Crystal	Symmetry	Functional	Result
tetragonal RuLaGeSi2	I4mm, no. 107	r2SCAN	imaginary part of the interband dielectric function at 3 eV 15; imaginary part of the interband dielectric function at 5 eV 11
orthorhombic GaInBa3Ge2	Imm2, no. 44	r2SCAN	minimum Ga–Ge interatomic distance 2.61 angstrom; minimum In–Ga interatomic distance 2.64 angstrom; minimum In–Ge interatomic distance 2.72 angstrom; minimum Ba–Ga interatomic distance 3.46 angstrom; minimum Ba–Ge interatomic distance 3.51 angstrom
Ba2BiHfO6	I4/m	r2SCAN	reflectivity (450 nm) 9 %; reflectivity (550 nm) 20 %; reflectivity (633 nm) 16 %; reflectivity (650 nm) 14 %
tetragonal Ga3Pt12Nb	P4/mmm, no. 123	r2SCAN	abs. cross section per particle volume (small sphere in water, 400–700 nm) 8.4 μm²/μm³; abs. cross section per particle volume (small sphere in water, 700–1350 nm) 2.6 μm²/μm³
triclinic C5H8BrIN2OS	P-1, no. 2	r2SCAN+rVV10	zz component of the Br electric-field-gradient tensor in its principal axis system 40.3 ×10²¹ V/m²; bromine electric field gradient (EFG) asymmetry parameter 0.06; magnitude of C_Q(Br) 301 MHz; maximum bromine nuclear quadrupole resonance (NQR) frequency 151 MHz
Ba2SrCaPd	P4/mmm	r2SCAN	average volume of barium atoms by Bader partitioning 40.1 Å^3; average volume of strontium atoms by Bader partitioning 69.1 Å^3; average volume of calcium atoms by Bader partitioning 36.3 Å^3; average volume of palladium atoms by Bader partitioning 50.2 Å^3
tetragonal SnGe2As4	P-42m, no. 111	r2SCAN+rVV10	average volume of tin atoms by Bader partitioning 24.6 Å^3; average volume of germanium atoms by Bader partitioning 20.1 Å^3; average volume of arsenic atoms by Bader partitioning 26.8 Å^3
orthorhombic Ru3W	Pmm2, no. 25	r2SCAN	unscreened plasma frequency 6.44 eV; Fermi velocity v_F (rms) 5.12 ×10⁵ m/s; ρλ 6.64 ×10⁻¹⁶ Ω m²; min. plasma freq. 5.97 eV; largest intraband plasma frequency 7.22 eV; ρλ product along the best axis 5.31 ×10⁻¹⁶ Ω m²